First-principles data

According to r²SCAN, CsAcTa2O7 in P4/mmm has a mean Bader effective charge Q_B of Cs of 0.90 e, a mean Bader effective charge Q_B of Ac of 2.31 e, a mean Bader effective charge Q_B of Ta of 2.96 e and a mean Bader effective charge Q_B of O of -1.30 e.
At the r²SCAN level, Al2BaMg9 in I4_1/amd, #141 shows a mean Bader effective charge Q_B of Ba of 1.09 e, a mean Bader effective charge Q_B of Mg of 0.80 e and a mean Bader effective charge Q_B of Al of -3.99 e.
According to r²SCAN, CaIn6Ir6 in Immm, #71 has a mean Bader effective charge Q_B of Ca of 1.40 e, a mean Bader effective charge Q_B of Ir of -0.85 e and a mean Bader effective charge Q_B of In of 0.61 e.
At the r²SCAN level, Ca2Rh3Au in R-3m shows a mean Bader effective charge Q_B of Ca of 1.36 e, a mean Bader effective charge Q_B of Rh of -0.63 e and a mean Bader effective charge Q_B of Au of -0.83 e.
At the r²SCAN level, Ba3Ga3Ir2 in Cmcm, #63 shows a mean Bader effective charge Q_B of Ba of 1.13 e, a mean Bader effective charge Q_B of Ir of -1.51 e and a mean Bader effective charge Q_B of Ga of -0.13 e.
At the r2SCAN+U level, CsO7P2Ti in P2_1/c, #14 shows a mean Bader effective charge Q_B of Cs of 0.91 e, a mean Bader effective charge Q_B of Ti of 2.18 e, a mean Bader effective charge Q_B of P of 3.88 e and a mean Bader effective charge Q_B of O of -1.55 e.
According to r²SCAN, Au5EuGa in I-4m2, #119 has a mean Bader effective charge Q_B of Eu of 1.48 e, a mean Bader effective charge Q_B of Au of -0.43 e and a mean Bader effective charge Q_B of Ga of 0.67 e.
According to r2SCAN+U, MnO6Sc2V in P1, #1 has a mean Bader effective charge Q_B of Mn of 1.55 e, a mean Bader effective charge Q_B of Sc of 2.10 e, a mean Bader effective charge Q_B of V of 2.18 e and a mean Bader effective charge Q_B of O of -1.32 e.
At the r²SCAN level, CsZnF3 (cesium zinc trifluoride) in P6_3/mmc, #194 shows a mean Bader effective charge Q_B of Cs of 0.93 e, a mean Bader effective charge Q_B of Zn of 1.46 e and a mean Bader effective charge Q_B of F of -0.80 e.
At the r²SCAN level, Cr3Ir2Rh3 in Immm, #71 shows a mean Bader effective charge Q_B of Cr of 0.90 e, a mean Bader effective charge Q_B of Rh of -0.58 e and a mean Bader effective charge Q_B of Ir of -0.49 e.
According to r2SCAN+U, YW4O12 in Fmmm has a mean Bader effective charge Q_B of Y of 2.26 e, a mean Bader effective charge Q_B of W of 3.02 e and a mean Bader effective charge Q_B of O of -1.19 e.
At the r²SCAN level, BaPtSn in C2/m, #12 shows a mean Bader effective charge Q_B of Ba of 1.28 e, a mean Bader effective charge Q_B of Pt of -1.17 e and a mean Bader effective charge Q_B of Sn of -0.11 e.